First-principles data

## TeSe (C2)
PBEsol results
minimum pair distance r_min around Te sites: 2.660 Å